Relaxed structures from a DFT study of TiCl4 adsorbed on Al-terminated Al3Ti(110) precovered with 17.1 H per nm²

They can include metastable forms and reference structures, such as a clean host or a free molecule. Learned potentials proposed many of the starting structures, and made any amorphous part.

A slab (Al66Cl4H24Ti19, net moment 0.2 μB), relaxed in rev-vdW-DF2 with the first 48 atoms held:
113
Lattice="10.842 0 0 -2.7105 12.9145 0 0 0 27.5" pbc="T T F"
Al 1.355 2.152 6
Al 4.066 2.152 6
Al 6.776 2.152 6
Al 9.487 2.152 6
Al -1.355 6.457 6
Al 1.355 6.457 6
Al 4.066 6.457 6
Al 6.776 6.457 6
Al -1.355 10.762 6
Al 1.355 10.762 6
Al 4.066 10.762 6
Al 6.776 10.762 6
Al 0 0 7.355
Ti 2.711 0 7.355
Al 5.421 0 7.355
Ti 8.132 0 7.355
Ti 0 4.305 7.355
Al 2.71 4.305 7.355
Ti 5.421 4.305 7.355
Al 8.132 4.305 7.355
Al 0 8.61 7.355
Ti 2.711 8.61 7.355
Al 5.421 8.61 7.355
Ti 8.131 8.61 7.355
Al 1.355 2.152 8.71
Al 4.066 2.152 8.71
Al 6.776 2.152 8.71
Al 9.487 2.152 8.71
Al -1.355 6.457 8.71
Al 1.355 6.457 8.71
Al 4.066 6.457 8.71
Al 6.776 6.457 8.71
Al -1.355 10.762 8.71
Al 1.355 10.762 8.71
Al 4.066 10.762 8.71
Al 6.776 10.762 8.71
Ti 0 0 10.066
Al 2.711 0 10.066
Ti 5.421 0 10.066
Al 8.132 0 10.066
Al 0 4.305 10.066
Ti 2.71 4.305 10.066
Al 5.421 4.305 10.066
Ti 8.132 4.305 10.066
Ti 0 8.61 10.066
Al 2.711 8.61 10.066
Ti 5.421 8.61 10.066
Al 8.131 8.61 10.066
Al 1.343 2.144 11.402
Al 6.729 2.147 11.441
Al 4.038 2.168 11.433
Al 9.443 2.171 11.417
Al 1.339 6.45 11.445
Al 6.773 6.434 11.422
Al 4.059 6.486 11.409
Al 9.468 6.468 11.435
Al -1.372 10.734 11.437
Al 1.334 10.736 11.411
Al 4.05 10.766 11.432
Al 6.765 10.79 11.475
Al 5.37 0.121 12.714
Al 2.658 4.209 12.666
Al -0.03 8.593 12.685
Al 5.358 8.648 12.667
Al -0.022 0.168 12.792
Al 8.097 4.153 12.81
Ti -0.028 4.346 12.841
Ti 5.356 4.316 12.766
Ti 2.678 8.6 12.768
Ti 8.066 8.603 12.818
Ti -0.024 12.903 12.807
Ti 8.087 0.019 12.914
H 3.949 4.993 13.818
H 6.638 8.072 13.93
H -1.336 12.204 13.949
H 3.885 12.298 13.917
H 9.443 4.964 13.989
H 1.283 12.308 13.998
Al 3.977 2.194 14.146
Al 1.351 2.276 14.096
Al 9.56 2.149 14.176
Al 6.633 2.34 14.214
Al 6.605 6.225 14.219
Al 1.204 6.529 14.181
Al 1.236 10.525 14.191
Al 6.635 10.758 14.188
Al 3.87 6.77 14.256
Al 9.296 6.756 14.262
Al 3.876 10.417 14.262
Al -1.542 10.451 14.261
H 2.65 0.836 14.402
H 7.991 1.104 14.403
H 0.814 4.806 14.414
H 5.285 3.654 14.456
H 5.985 12.317 14.516
H 2.951 8.597 14.568
H 8.584 8.694 14.585
H 5.243 1.461 15.024
H 2.693 2.841 15.179
H 7.948 6.136 15.343
H 2.567 6.153 15.306
H -0.179 6.94 15.326
H 5.243 6.868 15.322
H 5.282 10.195 15.284
H -0.147 10.313 15.334
H 2.553 10.975 15.335
H 7.997 11.098 15.304
H 7.125 2.831 15.752
Cl 9.498 2.288 16.506
Cl 6.758 0.084 17.382
Ti 7.231 2.235 17.485
Cl 5.317 3.376 17.586
Cl 8.166 2.75 19.423

A slab (Al66Cl4H24Ti19, net moment 0.7 μB), relaxed in rev-vdW-DF2 with the first 48 atoms held:
113
Lattice="10.842 0 0 -2.7105 12.9145 0 0 0 27.5" pbc="T T F"
Al 1.355 2.152 6
Al 4.066 2.152 6
Al 6.776 2.152 6
Al 9.487 2.152 6
Al -1.355 6.457 6
Al 1.355 6.457 6
Al 4.066 6.457 6
Al 6.776 6.457 6
Al -1.355 10.762 6
Al 1.355 10.762 6
Al 4.066 10.762 6
Al 6.776 10.762 6
Al 0 0 7.355
Ti 2.711 0 7.355
Al 5.421 0 7.355
Ti 8.132 0 7.355
Ti 0 4.305 7.355
Al 2.71 4.305 7.355
Ti 5.421 4.305 7.355
Al 8.132 4.305 7.355
Al 0 8.61 7.355
Ti 2.711 8.61 7.355
Al 5.421 8.61 7.355
Ti 8.131 8.61 7.355
Al 1.355 2.152 8.71
Al 4.066 2.152 8.71
Al 6.776 2.152 8.71
Al 9.487 2.152 8.71
Al -1.355 6.457 8.71
Al 1.355 6.457 8.71
Al 4.066 6.457 8.71
Al 6.776 6.457 8.71
Al -1.355 10.762 8.71
Al 1.355 10.762 8.71
Al 4.066 10.762 8.71
Al 6.776 10.762 8.71
Ti 0 0 10.066
Al 2.711 0 10.066
Ti 5.421 0 10.066
Al 8.132 0 10.066
Al 0 4.305 10.066
Ti 2.71 4.305 10.066
Al 5.421 4.305 10.066
Ti 8.132 4.305 10.066
Ti 0 8.61 10.066
Al 2.711 8.61 10.066
Ti 5.421 8.61 10.066
Al 8.131 8.61 10.066
Al 6.729 2.147 11.35
Al 1.335 2.148 11.392
Al 4.015 2.178 11.445
Al 9.45 2.171 11.403
Al 1.344 6.447 11.441
Al 4.06 6.47 11.41
Al 9.476 6.473 11.418
Al -1.366 10.731 11.428
Al 1.343 10.758 11.438
Al 4.038 10.762 11.411
Al 6.776 6.426 11.459
Al 6.761 10.78 11.473
Al 5.319 8.639 12.623
Al 2.662 4.183 12.675
Al -0.046 8.598 12.673
Al -0.031 0.182 12.776
Al 5.384 0.196 12.772
Al 8.125 4.113 12.775
Ti -0.032 4.344 12.835
Ti 2.652 8.604 12.754
Ti 8.043 8.599 12.818
Ti 5.37 4.321 12.877
Ti -0.036 12.885 12.864
Ti 5.387 12.911 12.92
H 3.881 4.934 13.876
H -1.442 12.169 13.895
H 3.96 12.156 13.904
Al 6.757 2.227 13.998
H 9.418 4.957 13.962
H 6.603 8.358 13.999
Al 1.339 2.303 14.077
Al 9.574 2.156 14.204
Al 6.607 6.435 14.186
Al 1.17 6.528 14.172
Al 9.276 6.741 14.242
Al 3.825 6.776 14.219
Al 1.219 10.502 14.215
Al 6.65 10.699 14.207
Al 3.944 1.929 14.35
Al -1.564 10.406 14.285
Al 3.858 10.385 14.261
H 0.891 12.182 14.276
H 5.142 3.248 14.377
H 0.798 4.804 14.413
H 2.477 0.781 14.464
H 8.064 1.009 14.453
H 6.019 4.851 14.495
H 6.098 12.289 14.477
H 2.953 8.569 14.55
H 8.618 8.597 14.569
H 2.616 2.852 15.13
H 5.22 6.977 15.249
H 5.299 10.129 15.234
H 2.537 6.18 15.302
H 7.94 6.166 15.319
H -0.207 6.939 15.315
H -0.192 10.236 15.348
H 2.548 10.931 15.343
H 7.987 11.029 15.358
H 6.92 2.647 15.595
Cl 4.606 1.26 16.501
Cl 9.405 2.093 16.555
Ti 7.038 1.492 16.969
Cl 4.688 12.223 17.3
Cl 6.757 2.827 18.701

A slab (Al66Cl4H24Ti19, net moment 0.9 μB), relaxed in rev-vdW-DF2 with the first 48 atoms held:
113
Lattice="10.842 0 0 -2.7105 12.9145 0 0 0 27.5" pbc="T T F"
Al 1.355 2.152 6
Al 4.066 2.152 6
Al 6.776 2.152 6
Al 9.487 2.152 6
Al -1.355 6.457 6
Al 1.355 6.457 6
Al 4.066 6.457 6
Al 6.776 6.457 6
Al -1.355 10.762 6
Al 1.355 10.762 6
Al 4.066 10.762 6
Al 6.776 10.762 6
Al 0 0 7.355
Ti 2.711 0 7.355
Al 5.421 0 7.355
Ti 8.132 0 7.355
Ti 0 4.305 7.355
Al 2.71 4.305 7.355
Ti 5.421 4.305 7.355
Al 8.132 4.305 7.355
Al 0 8.61 7.355
Ti 2.711 8.61 7.355
Al 5.421 8.61 7.355
Ti 8.131 8.61 7.355
Al 1.355 2.152 8.71
Al 4.066 2.152 8.71
Al 6.776 2.152 8.71
Al 9.487 2.152 8.71
Al -1.355 6.457 8.71
Al 1.355 6.457 8.71
Al 4.066 6.457 8.71
Al 6.776 6.457 8.71
Al -1.355 10.762 8.71
Al 1.355 10.762 8.71
Al 4.066 10.762 8.71
Al 6.776 10.762 8.71
Ti 0 0 10.066
Al 2.711 0 10.066
Ti 5.421 0 10.066
Al 8.132 0 10.066
Al 0 4.305 10.066
Ti 2.71 4.305 10.066
Al 5.421 4.305 10.066
Ti 8.132 4.305 10.066
Ti 0 8.61 10.066
Al 2.711 8.61 10.066
Ti 5.421 8.61 10.066
Al 8.131 8.61 10.066
Al 1.344 2.128 11.414
Al 4.039 2.149 11.429
Al 9.457 2.182 11.379
Al 9.459 6.427 11.425
Al 1.33 6.486 11.439
Al 4.037 6.471 11.428
Al -1.371 10.738 11.435
Al 1.34 10.79 11.41
Al 4.05 10.762 11.4
Al 6.741 2.16 11.478
Al 6.734 6.458 11.519
Al 6.767 10.799 11.464
Al 10.752 0.103 12.647
Al 5.355 0.047 12.651
Al 2.667 4.456 12.652
Al -0.091 8.549 12.673
Al 5.329 8.604 12.698
Ti 8.054 0.011 12.848
Ti 2.624 8.638 12.769
Ti -0.058 12.894 12.789
Ti 0.026 4.254 12.905
Ti 5.336 4.276 12.877
Al 8.098 4.328 12.854
Ti 8.072 8.605 12.938
H 3.822 3.788 13.807
H 1.207 9.271 13.838
H 6.582 9.242 13.914
H 3.876 12.371 13.899
H -1.498 12.499 13.908
H 1.484 3.802 13.97
Al 9.418 2.013 14.056
Al -1.323 6.503 14.124
Al 3.994 6.625 14.129
Al 4.002 1.835 14.233
Al 1.409 1.992 14.236
Al 1.373 6.629 14.194
Al 3.85 10.522 14.211
Al -1.527 10.673 14.181
Al 1.152 11.061 14.244
Al 6.79 2.112 14.337
H 0.169 5.295 14.339
Al 6.683 6.311 14.338
Al 6.533 11.1 14.283
H 5.598 3.393 14.416
H 5.196 5.171 14.437
H 3.125 0.033 14.545
H -0.609 3.563 14.522
H 7.932 7.597 14.465
H 2.744 8.079 14.492
H 8.656 9.135 14.569
H 5.829 12.771 14.6
H 5.258 7.281 15.041
H 2.692 5.903 15.131
H 5.254 1.345 15.22
H 0.043 7.227 15.154
H 2.791 2.508 15.285
H 5.191 10.421 15.337
H -0.178 10.464 15.313
H 2.498 11.178 15.335
H 7.939 11.265 15.26
Ti 8.764 4.286 15.595
Cl 0.095 1.37 15.978
Cl 7.071 5.839 16.539
Cl 7.317 2.535 16.575
Cl -0.481 4.763 17.093

A slab (Al66Cl4H24Ti19, net moment 1 μB), relaxed in rev-vdW-DF2 with the first 48 atoms held:
113
Lattice="10.842 0 0 -2.7105 12.9145 0 0 0 27.5" pbc="T T F"
Al 1.355 2.152 6
Al 4.066 2.152 6
Al 6.776 2.152 6
Al 9.487 2.152 6
Al -1.355 6.457 6
Al 1.355 6.457 6
Al 4.066 6.457 6
Al 6.776 6.457 6
Al -1.355 10.762 6
Al 1.355 10.762 6
Al 4.066 10.762 6
Al 6.776 10.762 6
Al 0 0 7.355
Ti 2.711 0 7.355
Al 5.421 0 7.355
Ti 8.132 0 7.355
Ti 0 4.305 7.355
Al 2.71 4.305 7.355
Ti 5.421 4.305 7.355
Al 8.132 4.305 7.355
Al 0 8.61 7.355
Ti 2.711 8.61 7.355
Al 5.421 8.61 7.355
Ti 8.131 8.61 7.355
Al 1.355 2.152 8.71
Al 4.066 2.152 8.71
Al 6.776 2.152 8.71
Al 9.487 2.152 8.71
Al -1.355 6.457 8.71
Al 1.355 6.457 8.71
Al 4.066 6.457 8.71
Al 6.776 6.457 8.71
Al -1.355 10.762 8.71
Al 1.355 10.762 8.71
Al 4.066 10.762 8.71
Al 6.776 10.762 8.71
Ti 0 0 10.066
Al 2.711 0 10.066
Ti 5.421 0 10.066
Al 8.132 0 10.066
Al 0 4.305 10.066
Ti 2.71 4.305 10.066
Al 5.421 4.305 10.066
Ti 8.132 4.305 10.066
Ti 0 8.61 10.066
Al 2.711 8.61 10.066
Ti 5.421 8.61 10.066
Al 8.131 8.61 10.066
Al 1.346 2.163 11.314
Al 1.353 6.44 11.315
Al 9.473 2.144 11.442
Al 4.08 2.196 11.438
Al 6.789 2.184 11.427
Al 6.784 6.429 11.421
Al 9.471 6.444 11.422
Al 1.336 10.749 11.43
Al -1.369 10.779 11.436
Al 4.083 6.433 11.451
Al 4.04 10.777 11.53
Al 6.775 10.77 11.481
Ti 5.417 4.311 12.744
Al 8.117 4.308 12.666
Al -0.033 8.626 12.673
Al 2.712 12.846 12.709
Al 8.103 12.809 12.72
Ti 2.715 0.062 12.791
Ti -0.033 4.298 12.766
Al 2.723 4.304 12.849
Ti 2.664 8.559 12.832
Ti 8.182 8.551 12.831
Al 5.424 8.805 12.829
Ti 8.139 0.033 12.909
H 6.73 7.935 13.8
H 1.265 0.414 13.947
H 4.134 0.614 13.893
H 6.654 0.606 13.865
Al 1.359 2.199 13.893
Al 1.346 6.391 13.893
H 4.083 7.995 13.918
H 1.219 8.179 13.995
Al -1.262 10.644 14.136
Al 1.347 10.757 14.098
Al 9.424 2.403 14.24
Al 6.686 2.491 14.227
Al 6.669 6.111 14.235
Al 9.426 6.179 14.241
H 8.953 7.833 14.349
H 5.522 9.756 14.294
H 8.902 0.769 14.414
Al 4.031 2.4 14.361
Al 4.017 6.217 14.371
H 2.668 9.458 14.428
H 8.053 9.509 14.385
H 0.061 12.084 14.353
Al 4.034 10.717 14.542
Al 6.913 10.952 14.541
H 5.297 12.012 14.475
H 0.087 4.273 14.554
H 5.674 4.34 14.551
H 2.505 11.68 14.881
H 0.122 10.072 15.136
H -2.202 11.518 15.169
H 5.557 1.805 15.278
H 8.014 2.813 15.3
H 7.994 5.832 15.306
H 5.536 6.829 15.261
Ti 1.709 4.302 15.565
Cl 0.113 2.208 16.145
H 4.138 10.47 16.112
H 6.663 10.788 16.105
Cl 0.062 6.339 16.177
Cl 3.364 2.694 16.558
Cl 3.343 5.934 16.561

A slab (Al66Cl4H24Ti19), relaxed in rev-vdW-DF2 with the first 48 atoms held:
113
Lattice="10.842 0 0 -2.7105 12.9145 0 0 0 27.5" pbc="T T F"
Al 1.355 2.152 6
Al 4.066 2.152 6
Al 6.776 2.152 6
Al 9.487 2.152 6
Al -1.355 6.457 6
Al 1.355 6.457 6
Al 4.066 6.457 6
Al 6.776 6.457 6
Al -1.355 10.762 6
Al 1.355 10.762 6
Al 4.066 10.762 6
Al 6.776 10.762 6
Al 0 0 7.355
Ti 2.711 0 7.355
Al 5.421 0 7.355
Ti 8.132 0 7.355
Ti 0 4.305 7.355
Al 2.71 4.305 7.355
Ti 5.421 4.305 7.355
Al 8.132 4.305 7.355
Al 0 8.61 7.355
Ti 2.711 8.61 7.355
Al 5.421 8.61 7.355
Ti 8.131 8.61 7.355
Al 1.355 2.152 8.71
Al 4.066 2.152 8.71
Al 6.776 2.152 8.71
Al 9.487 2.152 8.71
Al -1.355 6.457 8.71
Al 1.355 6.457 8.71
Al 4.066 6.457 8.71
Al 6.776 6.457 8.71
Al -1.355 10.762 8.71
Al 1.355 10.762 8.71
Al 4.066 10.762 8.71
Al 6.776 10.762 8.71
Ti 0 0 10.066
Al 2.711 0 10.066
Ti 5.421 0 10.066
Al 8.132 0 10.066
Al 0 4.305 10.066
Ti 2.71 4.305 10.066
Al 5.421 4.305 10.066
Ti 8.132 4.305 10.066
Ti 0 8.61 10.066
Al 2.711 8.61 10.066
Ti 5.421 8.61 10.066
Al 8.131 8.61 10.066
Al 4.07 2.124 11.415
Al 1.354 2.175 11.408
Al 6.759 2.166 11.433
Al 1.337 6.445 11.432
Al 9.456 6.44 11.437
Al 6.734 6.46 11.415
Al -1.391 10.775 11.423
Al 4.015 10.786 11.416
Al 6.747 10.755 11.415
Al 9.478 2.132 11.456
Al 4.047 6.482 11.467
Al 1.294 10.749 11.461
Al 2.647 4.358 12.663
Al 8.058 4.37 12.652
Al -0.109 8.634 12.695
Al 8.093 12.802 12.681
Ti 2.667 0.015 12.775
Ti -0.057 4.278 12.829
Ti 5.362 4.301 12.818
Ti 8.053 8.631 12.771
Al 5.358 8.812 12.769
Al 2.681 12.762 12.788
Ti 8.144 0.023 12.902
Ti 2.632 8.603 12.878
H 1.231 0.61 13.842
H 3.93 3.745 13.905
H 6.759 7.924 13.912
H 1.158 7.967 13.879
H 6.72 0.674 13.961
H 9.332 4.006 13.98
Al -1.364 10.666 14.09
Al 3.924 1.921 14.217
Al 9.395 2.138 14.212
Al 1.221 2.399 14.236
Al 6.583 6.169 14.239
Al 3.895 6.459 14.171
Al 9.315 6.641 14.157
Al 3.985 10.717 14.156
Al 6.864 10.722 14.194
Al 6.604 2.462 14.253
Al 1.115 6.111 14.287
Al 1.241 11.053 14.311
H 2.321 9.621 14.39
H 5.456 11.855 14.388
H 8.847 0.54 14.503
H 3.223 8.014 14.493
H 8.236 9.263 14.457
H -0.107 12.283 14.47
H 0.447 4.385 14.594
H 5.832 4.422 14.588
H -0.083 10.067 15.046
H 8.311 11.453 15.066
H -0.093 1.836 15.338
H 5.265 1.852 15.343
H 2.559 2.563 15.335
H 7.992 2.67 15.275
H 2.538 5.912 15.286
H 8.016 5.997 15.259
H -0.202 6.825 15.323
H 5.271 6.83 15.261
Cl 6.232 10.048 16.368
Cl 1.761 11.594 16.534
Ti 4.024 10.868 16.899
Cl 4.709 12.845 17.657
Cl 3.472 8.989 17.951

A slab (Al66Cl4H24Ti19, net moment 0.3 μB), relaxed in rev-vdW-DF2 with the first 48 atoms held:
113
Lattice="10.842 0 0 -2.7105 12.9145 0 0 0 27.5" pbc="T T F"
Al 1.355 2.152 6
Al 4.066 2.152 6
Al 6.776 2.152 6
Al 9.487 2.152 6
Al -1.355 6.457 6
Al 1.355 6.457 6
Al 4.066 6.457 6
Al 6.776 6.457 6
Al -1.355 10.762 6
Al 1.355 10.762 6
Al 4.066 10.762 6
Al 6.776 10.762 6
Al 0 0 7.355
Ti 2.711 0 7.355
Al 5.421 0 7.355
Ti 8.132 0 7.355
Ti 0 4.305 7.355
Al 2.71 4.305 7.355
Ti 5.421 4.305 7.355
Al 8.132 4.305 7.355
Al 0 8.61 7.355
Ti 2.711 8.61 7.355
Al 5.421 8.61 7.355
Ti 8.131 8.61 7.355
Al 1.355 2.152 8.71
Al 4.066 2.152 8.71
Al 6.776 2.152 8.71
Al 9.487 2.152 8.71
Al -1.355 6.457 8.71
Al 1.355 6.457 8.71
Al 4.066 6.457 8.71
Al 6.776 6.457 8.71
Al -1.355 10.762 8.71
Al 1.355 10.762 8.71
Al 4.066 10.762 8.71
Al 6.776 10.762 8.71
Ti 0 0 10.066
Al 2.711 0 10.066
Ti 5.421 0 10.066
Al 8.132 0 10.066
Al 0 4.305 10.066
Ti 2.71 4.305 10.066
Al 5.421 4.305 10.066
Ti 8.132 4.305 10.066
Ti 0 8.61 10.066
Al 2.711 8.61 10.066
Ti 5.421 8.61 10.066
Al 8.131 8.61 10.066
Al 1.337 2.149 11.445
Al 4.043 2.171 11.417
Al 9.447 2.184 11.428
Al 6.763 6.436 11.406
Al 9.473 6.443 11.443
Al 1.341 6.47 11.425
Al 4.058 6.471 11.406
Al 4.065 10.75 11.433
Al 1.347 10.753 11.441
Al 6.741 2.165 11.479
Al -1.366 10.717 11.456
Al 6.779 10.78 11.474
Al 5.349 0.085 12.699
Al 2.701 4.174 12.708
Al 8.126 4.26 12.68
Al -0.021 8.593 12.682
Al 5.382 8.65 12.679
Al 10.774 0.134 12.783
Ti 5.397 4.325 12.81
Ti 2.699 8.597 12.759
Ti 8.087 8.551 12.822
Ti 8.082 0.013 12.888
Ti 0.02 4.362 12.852
Ti -0.055 12.885 12.872
H 3.881 12.265 13.841
H 3.964 4.882 13.903
H 6.688 8.033 13.94
H -1.473 12.148 13.861
H 1.403 4.881 14.019
Al 9.479 2.253 14.137
Al 4.043 2.074 14.153
Al 1.331 2.209 14.161
Al 6.738 6.218 14.21
Al -1.378 6.569 14.219
Al 1.377 6.719 14.232
Al 4.029 6.701 14.222
Al 1.194 10.57 14.174
Al 6.598 10.779 14.179
Al 6.734 2.426 14.27
Al -1.592 10.365 14.305
Al 3.854 10.399 14.26
H 7.792 0.962 14.382
H -0.911 4.875 14.372
H 0.706 12.206 14.369
H 2.522 0.81 14.456
H 5.925 12.335 14.511
H 5.764 3.972 14.568
H 2.857 8.747 14.559
H 8.557 8.707 14.594
H 5.417 1.68 15.232
H 2.778 2.808 15.161
H 8.188 2.868 15.247
H 2.542 11.066 15.237
H 8.073 6.056 15.335
H 2.711 6.211 15.341
H 5.379 6.843 15.322
H 0.006 6.981 15.321
H -0.2 10.209 15.322
H 5.266 10.193 15.271
H 7.942 11.069 15.307
Cl 4.383 12.574 17.284
Cl 0.767 12.601 17.386
Cl 2.57 9.432 17.711
Ti 2.591 11.608 18.154
Cl 2.652 11.865 20.327

A slab (Al66Cl4H24Ti19, net moment 0.3 μB), relaxed in rev-vdW-DF2 with the first 48 atoms held:
113
Lattice="10.842 0 0 -2.7105 12.9145 0 0 0 27.5" pbc="T T F"
Al 1.355 2.152 6
Al 4.066 2.152 6
Al 6.776 2.152 6
Al 9.487 2.152 6
Al -1.355 6.457 6
Al 1.355 6.457 6
Al 4.066 6.457 6
Al 6.776 6.457 6
Al -1.355 10.762 6
Al 1.355 10.762 6
Al 4.066 10.762 6
Al 6.776 10.762 6
Al 0 0 7.355
Ti 2.71 0 7.355
Al 5.421 0 7.355
Ti 8.132 0 7.355
Ti 0 4.305 7.355
Al 2.71 4.305 7.355
Ti 5.421 4.305 7.355
Al 8.132 4.305 7.355
Al 0 8.61 7.355
Ti 2.71 8.61 7.355
Al 5.421 8.61 7.355
Ti 8.132 8.61 7.355
Al 1.355 2.152 8.71
Al 4.066 2.152 8.71
Al 6.776 2.152 8.71
Al 9.487 2.152 8.71
Al -1.355 6.457 8.71
Al 1.355 6.457 8.71
Al 4.066 6.457 8.71
Al 6.776 6.457 8.71
Al -1.355 10.762 8.71
Al 1.355 10.762 8.71
Al 4.066 10.762 8.71
Al 6.776 10.762 8.71
Ti 0 0 10.066
Al 2.71 0 10.066
Ti 5.421 0 10.066
Al 8.132 0 10.066
Al 0 4.305 10.066
Ti 2.71 4.305 10.066
Al 5.421 4.305 10.066
Ti 8.132 4.305 10.066
Ti 0 8.61 10.066
Al 2.71 8.61 10.066
Ti 5.421 8.61 10.066
Al 8.132 8.61 10.066
Al 1.32 2.142 11.437
Al 4.03 2.176 11.426
Al 9.43 2.187 11.437
Al 1.345 6.447 11.446
Al 6.767 6.437 11.414
Al 4.06 6.47 11.407
Al 9.479 6.468 11.424
Al -1.373 10.726 11.45
Al 1.339 10.753 11.447
Al 4.055 10.753 11.429
Al 6.729 2.153 11.469
Al 6.767 10.778 11.473
Al 5.34 0.081 12.703
Al 2.694 4.183 12.696
Al 8.118 4.252 12.697
Al -0.041 8.594 12.684
Al 5.345 8.644 12.669
Al 10.772 0.13 12.773
Ti 5.405 4.317 12.804
Ti 0.003 4.355 12.849
Ti 2.665 8.586 12.767
Ti 8.051 8.573 12.813
Ti 8.076 0.002 12.882
Ti -0.06 12.891 12.877
H 3.873 12.253 13.839
H 3.948 4.901 13.873
H 6.629 8.061 13.927
H -1.498 12.178 13.866
H 9.433 4.882 13.993
Al 9.485 2.181 14.143
Al 4.056 2.08 14.168
Al 1.34 2.283 14.163
Al 6.636 6.23 14.215
Al 1.243 6.611 14.214
Al 3.918 6.718 14.234
Al 9.32 6.71 14.242
Al 1.167 10.597 14.174
Al 6.585 10.76 14.179
Al 6.739 2.413 14.252
Al -1.614 10.384 14.293
Al 3.827 10.389 14.26
H 2.479 0.851 14.441
H 7.79 0.946 14.379
H 0.898 4.895 14.373
H 0.661 12.225 14.4
H 5.917 12.314 14.504
H 5.735 3.956 14.562
H 2.914 8.697 14.567
H 8.551 8.663 14.584
H 5.441 1.672 15.231
H 2.824 2.82 15.186
H 8.213 2.856 15.222
H 2.523 11.058 15.246
H 7.967 6.096 15.345
H 2.611 6.184 15.331
H 5.275 6.861 15.321
H -0.175 6.958 15.332
H -0.23 10.211 15.319
H 5.245 10.18 15.265
H 7.929 11.066 15.319
Cl 4.405 12.611 17.263
Cl 0.789 12.689 17.374
Cl 2.555 9.511 17.778
Ti 2.602 11.695 18.165
Cl 2.674 12.014 20.329

A slab (Al66H24Ti18), relaxed in rev-vdW-DF2 with the first 48 atoms held:
108
Lattice="10.842 0 0 -2.7105 12.9145 0 0 0 27.5" pbc="T T F"
Al 1.355 2.152 6
Al 4.066 2.152 6
Al 6.776 2.152 6
Al 9.487 2.152 6
Al -1.355 6.457 6
Al 1.355 6.457 6
Al 4.066 6.457 6
Al 6.776 6.457 6
Al -1.355 10.762 6
Al 1.355 10.762 6
Al 4.066 10.762 6
Al 6.776 10.762 6
Al 0 0 7.355
Ti 2.711 0 7.355
Al 5.421 0 7.355
Ti 8.132 0 7.355
Ti 0 4.305 7.355
Al 2.71 4.305 7.355
Ti 5.421 4.305 7.355
Al 8.132 4.305 7.355
Al 0 8.61 7.355
Ti 2.711 8.61 7.355
Al 5.421 8.61 7.355
Ti 8.131 8.61 7.355
Al 1.355 2.152 8.71
Al 4.066 2.152 8.71
Al 6.776 2.152 8.71
Al 9.487 2.152 8.71
Al -1.355 6.457 8.71
Al 1.355 6.457 8.71
Al 4.066 6.457 8.71
Al 6.776 6.457 8.71
Al -1.355 10.762 8.71
Al 1.355 10.762 8.71
Al 4.066 10.762 8.71
Al 6.776 10.762 8.71
Ti 0 0 10.066
Al 2.711 0 10.066
Ti 5.421 0 10.066
Al 8.132 0 10.066
Al 0 4.305 10.066
Ti 2.71 4.305 10.066
Al 5.421 4.305 10.066
Ti 8.132 4.305 10.066
Ti 0 8.61 10.066
Al 2.711 8.61 10.066
Ti 5.421 8.61 10.066
Al 8.131 8.61 10.066
Al 1.325 2.14 11.403
Al 6.736 2.149 11.431
Al 4.019 2.185 11.387
Al 9.455 2.153 11.365
Al 1.34 6.454 11.44
Al 4.053 6.468 11.402
Al 9.475 6.476 11.423
Al -1.356 10.728 11.418
Al 1.355 10.768 11.439
Al 4.051 10.767 11.412
Al 6.768 6.438 11.459
Al 6.769 10.775 11.46
Al 5.316 8.619 12.613
Al -0.006 0.124 12.727
Al 2.66 4.17 12.681
Al -0.046 8.608 12.664
Al 5.425 0.237 12.833
Al 8.107 4.082 12.805
Ti 2.651 8.611 12.755
Ti 8.045 8.602 12.821
Ti 5.368 4.34 12.887
Ti -0.034 4.357 12.877
Ti -0.024 12.883 12.864
Ti 5.44 12.896 12.911
H 3.9 4.998 13.874
H -1.453 12.182 13.886
H 3.983 12.22 13.923
Al 9.602 2.134 13.988
H 9.426 5.005 13.98
H 6.603 8.54 14.022
Al 3.971 2.13 14.077
Al 1.366 2.269 14.147
Al 6.634 6.5 14.187
Al 1.207 6.62 14.198
Al 3.856 6.801 14.221
Al 3.873 10.414 14.23
Al 1.228 10.541 14.195
Al 6.662 10.694 14.193
Al 6.764 2.221 14.301
Al 9.286 6.769 14.265
Al -1.553 10.409 14.278
H 0.797 12.193 14.349
H 2.499 0.81 14.431
H 5.167 3.383 14.447
H 0.845 4.918 14.4
H 8.244 1.041 14.458
H 6.082 4.901 14.467
H 2.94 8.618 14.55
H 6.105 12.276 14.491
H 8.63 8.59 14.569
H 2.785 2.748 15.233
H 2.572 6.238 15.331
H 7.959 6.194 15.344
H -0.19 6.984 15.334
H 5.259 7.019 15.257
H -0.181 10.221 15.337
H 5.281 10.177 15.258
H 2.581 10.976 15.329
H 7.998 11.01 15.366
H 6.732 2.223 15.906
